Crystal, Space group, Theory, Volume per atom [Å3/atom]
Hf3SnSe2S6, C2/m, PBE+D3(BJ), 23
rock-salt BaO, Fm-3m, rigid-ion Morse (force field), 21